## Mn<sub>4</sub>VFeGe<sub>2</sub>N<sub>2</sub> [I422, tetragonal]
BEEF-vdW results
maximum site-projected spin moment: 1.980 Bohr magnetons

## H<sub>2</sub>MnPCO<sub>6</sub> [C2/m, monoclinic]
DFT (PBEsol) results
maximum site-projected spin moment: 4.312 Bohr magnetons

## double perovskite Ba<sub>2</sub>UZnO<sub>6</sub>, neutral missing O atom (v<sub>O</sub>), 40-atom cell
DFT (PBEsol) results
remark: doubtful
maximum site-projected spin moment: 0.547 Bohr magnetons

## beta-beryllium oxide, Pt incorporated on the Be sublattice (Pt<sub>Be</sub>), 12.5% Pt
DFT (PBEsol) results
remark: doubtful
maximum site-projected spin moment: 0.883 Bohr magnetons

## Cs<sub>2</sub>LiFeCl<sub>6</sub>, slab model of the (110) surface, about 14 Å thick
DFT (PBEsol) results
remark: not the ground state
maximum site-projected spin moment: 3.868 Bohr magnetons

## RbKMn<sub>2</sub>Cl<sub>6</sub> [Cmmm, orthorhombic]
BLYP results
maximum site-projected spin moment: 4.571 Bohr magnetons
mixing energy relative to KMnCl<sub>3</sub> and RbMnCl<sub>3</sub> in the P4/mbm structure: 2.398 meV/atom

## scheelite-type praseodymium arsenate (0 0 1), 11.5 Å film
DFT (PBEsol) results
maximum site-projected spin moment: 1.914 Bohr magnetons

## Y<sub>2</sub>Sc<sub>5</sub>GaN<sub>8</sub> [C222, orthorhombic], neutral N self-interstitial (N<sub>i</sub>), 32-atom cell
r²SCAN+D3(BJ) results
remark: doubtful: the result may have an error that comes from the set-up or the analysis
maximum site-projected spin moment: 0.220 Bohr magnetons

## Mg2PbMnO6 [R3]
DFT (r2SCAN) results
maximum site-projected spin moment: 2.808 Bohr magnetons

## Rb<sub>2</sub>RhCo<sub>2</sub>S<sub>4</sub> (1 1 0) [Fmmm, orthorhombic], 9.8 Å film
HISS results
maximum site-projected spin moment: 1.957 Bohr magnetons

## RbEuS<sub>2</sub>O<sub>8</sub> [C2/c, monoclinic]
mBEEF results
maximum site-projected spin moment: 6.092 Bohr magnetons

## RbTiSe<sub>2</sub> (0 0 1) [C2/c, monoclinic], 5.5 Å film
r²SCAN+rVV10 results
maximum site-projected spin moment: 0.804 Bohr magnetons

## KIrF6 [R-3m]
mBEEF results
maximum site-projected spin moment: 1.311 Bohr magnetons

## BaIrSbO<sub>6</sub> (11-20) [P312, trigonal], 8.0 Å film
PBEsol+SOC results
maximum site-projected spin moment: 0.223 Bohr magnetons
largest absolute orbital contribution to an atom's magnetic moment: 0.359 Bohr magnetons

## V2MoWO10 [P-4]
WC results
remark: doubtful
maximum site-projected spin moment: 0.450 Bohr magnetons

## Cs<sub>4</sub>RhO<sub>4</sub> [C2/m, monoclinic]
hybrid DFT (HSE06) results
maximum site-projected spin moment: 1.709 Bohr magnetons
median photon energy of the optical transitions: 7.964 eV

## Tl<sub>2</sub>InTiCl<sub>6</sub> [R-3, rhombohedral]
r²SCAN+rVV10 results
maximum site-projected spin moment: 0.880 Bohr magnetons

## MnBiO<sub>4</sub>, slab model of the (110) surface, about 8 Å thick (on the ordered crystal's own axes)
DFT (PBEsol) results
maximum site-projected spin moment: 2.071 Bohr magnetons

## NiTeO4 [Imma], (110) surface, 8.5 Å film
DFT (r2SCAN) results
remark: not the ground state
maximum site-projected spin moment: 0.924 Bohr magnetons

## MnAl [Pm-3m]
WC results
remark: doubtful: the result may owe much to the strain of another method's geometry
maximum site-projected spin moment: 2.453 Bohr magnetons
observed: MnAl (τ, P4/mmm): ordered moment 1.94 μB (for Mn)

## SrSiV<sub>2</sub>O<sub>8</sub> [P-3, trigonal], neutral interstitial Cu (Cu<sub>i</sub>), 36-atom cell
DFT (r2SCAN) results
remark: doubtful: the result may have an error that comes from the set-up or the analysis
maximum site-projected spin moment: 0.251 Bohr magnetons

## Cd<sub>4</sub>FeOTe<sub>3</sub>Se [P1, triclinic]
DFT (r2SCAN) results
maximum site-projected spin moment: 3.398 Bohr magnetons
mixing energy relative to Cd<sub>4</sub>FeOSe<sub>4</sub> and Cd<sub>4</sub>FeOTe<sub>4</sub> in the I-4 structure: 5.505 meV/atom

## Ag<sub>2</sub>MnSnS<sub>4</sub> [I-4, tetragonal]
DFT (PBEsol) results
maximum site-projected spin moment: 3.985 Bohr magnetons

## Rb2CdCl2Br2 [I4/mmm], neutral Br vacancy, 35-atom cell
DD-r²SCANH results
maximum site-projected spin moment: 0.171 Bohr magnetons

## KNaGdTaO<sub>5</sub> [P4/nmm, tetragonal]
vdW-DF2 results
maximum site-projected spin moment: 6.747 Bohr magnetons

## Zn26FeSe27 [F-43m]
r²SCAN+rVV10 results
maximum site-projected spin moment: 3.438 Bohr magnetons

## La<sub>2</sub>ZnCrO<sub>6</sub> (11-20) [R-3, rhombohedral], 8.3 Å film
r²SCAN+rVV10 results
maximum site-projected spin moment: 1.728 Bohr magnetons

## ilmenite NiTiO3 [R-3]
hybrid DFT (HSE06) results
maximum site-projected spin moment: 1.713 Bohr magnetons
median photon energy of the optical transitions: 8.214 eV
observed: ordered moment 2.2 μB (trigonal, for Ni, 4.2 K)

## TlMnSbI6 [P312], (11-20) surface, 7.5 Å film
hybrid DFT (HSE06) results
maximum site-projected spin moment: 4.613 Bohr magnetons

## KMnVF<sub>6</sub> (11-20) [P312, trigonal], 10.9 Å film
DFT (r2SCAN) results
maximum site-projected spin moment: 4.400 Bohr magnetons

## SrCoGe<sub>2</sub> (11-20) [R-3m, rhombohedral], 8.0 Å film
vdW-DF-cx results
remark: doubtful
maximum site-projected spin moment: 0.069 Bohr magnetons

## Pr<sub>2</sub>NBi (1 0 0) [P4/nmm, tetragonal], 4.6 Å film
DFT (PBEsol) results
remark: doubtful: the result may have an error that comes from the set-up or the analysis
maximum site-projected spin moment: 1.853 Bohr magnetons